{"compound": "BaFeO6Se", "space_group": "P312", "method": "r²SCAN+rVV10", "ΔH_f [eV/atom]": -1.65}